First-principles data

| Compound | System | Theory | Remark | Result |
|---|---|---|---|---|
| amorphous InGaZnO4 (cooled at 270 K/ps) | O atom (bonded to 2 In and 1 Zn at 1.91 to 2.10 Å), defect-free, quenched sample 3 | r2SCAN with semicore states | such values missed their lab check; a learned potential made the glass | quadrupole coupling C_Q of ¹⁷O 5.39 MHz |
| amorphous multicomponent oxide with In, Ga and Zn cations in a mole ratio of 3:1:2 | O atom (bonded to 2 In and 1 Ga; 2.61 Å from the defect) at an O vacancy holding one H (charge +1; as H on metal; the missing O was bonded to 4 In; nearest metals In at 2.1 Å, In at 2.3 Å, In at 2.3 Å, In at 2.5 Å and Ga at 3.5 Å) | LAK on r2SCAN geometries | such values missed their lab check; a learned potential made the glass | quadrupole coupling C_Q of ¹⁷O 5.05 MHz |
| amorphous multicomponent oxide with In, Ga and Zn cations in a mole ratio of 1:3:2 | O atom (neighbours Ga at 1.88 Å (which has 4 O), Ga at 1.90 Å (4 O), Ga at 1.99 Å (5 O); 3.3 Å from the defect) at an O vacancy (charge +2; the missing O was bonded to 1 In, 1 Ga and 1 Zn; nearest metals Zn at 2.4 Å, In at 2.5 Å, Ga at 2.8 Å, Zn at 3.1 Å and Zn at 3.3 Å) | LAK on r2SCAN geometries | such values missed their lab check; a learned potential made the glass | quadrupole coupling C_Q of ¹⁷O 4.21 MHz; field-gradient asymmetry η 0.28 |
| amorphous In2O3 | O atom (bonded to 4 In at 2.07 to 2.36 Å), defect-free, quenched sample 2 | r2SCAN with semicore states | such values missed their lab check; a learned potential made the glass | quadrupole coupling C_Q of ¹⁷O 2.85 MHz |
| amorphous multicomponent oxide with In, Ga and Zn cations in a mole ratio of 4:2:3 | O atom (bonded to 1 In, 1 Ga and 2 Zn; 2.87 Å from the defect) at an O vacancy holding one H (charge -1; as H on metal; the missing O was bonded to 3 In; nearest metals In at 1.7 Å, In at 2.1 Å, In at 2.3 Å, Ga at 3.0 Å and Zn at 3.1 Å) | LAK on r2SCAN geometries | such values missed their lab check; a learned potential made the glass; it may ionize in a larger cell; metals trap two of the electrons, and in HSE06 such forms are almost never as stable as charge +1 | quadrupole coupling C_Q of ¹⁷O 1.81 MHz |
| amorphous multicomponent oxide with In, Ga and Zn cations in a mole ratio of 2:1:1 | O atom (bonded to 3 In and 1 Zn at 1.96 to 2.27 Å), no defects, quench #7 | r2SCAN | such values missed their lab check; a learned potential made the glass | quadrupole coupling C_Q of ¹⁷O 2.11 MHz; field-gradient asymmetry η 0.50 |
| amorphous multicomponent oxide with In, Ga and Zn cations in a mole ratio of 3:2:1 | O atom (bonded to 1 In, 1 Ga and 1 Zn; to 2 In, 1 Ga and 1 Zn without the defect; 2.04 Å from the defect) at an O vacancy (charge +2; the missing O was bonded to 3 In and 1 Ga; nearest metals Ga at 2.1 Å, In at 2.3 Å, In at 2.4 Å, In at 2.8 Å and Zn at 2.9 Å) | HSE06 on r2SCAN geometries | such values missed their lab check; a learned potential made the glass; includes a lasting rearrangement of the glass | quadrupole coupling C_Q of ¹⁷O 5.05 MHz |
| amorphous In-Ga-O with In:Ga = 1:2 | O atom (bonded to 1 In and 3 Ga at 1.87 to 2.29 Å), no defects, quench #1 | r2SCAN | such values missed their lab check; a learned potential made the glass | quadrupole coupling C_Q of ¹⁷O -2.91 MHz; field-gradient asymmetry η 0.48 |